Calculated properties

monoclinic hafnia (P21/c), Cu_i-Sc_Hf associate, charge -1, spin 1/2, about C1 symmetry, nucleus: O with 4 Hf at 2.09 to 2.30 Å and 1 Cu at 2.27 Å, 2.27 Å from the atom with the most spin
functional: HSE06 hybrid DFT
remark: this charge is never the stable one
principal ¹⁷O hyperfine value (smallest in size): -40.0 MHz
principal ¹⁷O hyperfine value (middle in size): -40.1 MHz
principal ¹⁷O hyperfine value (largest in size): -70.7 MHz
core-polarization part of the isotropic ¹⁷O hyperfine coupling: 7.59 MHz

sapphire (aluminum oxide), H_i-Zn_Al associate, charge +2, spin 1, about C1 symmetry, nucleus: O with 3 Al at 1.88 to 2.00 Å, 2.72 Å from the atom with the most spin
functional: HSE06 hybrid DFT
principal ¹⁷O hyperfine value (smallest in size): 32.9 MHz
principal ¹⁷O hyperfine value (middle in size): 33.5 MHz
principal ¹⁷O hyperfine value (largest in size): -144 MHz
core-polarization part of the isotropic ¹⁷O hyperfine coupling: 49.9 MHz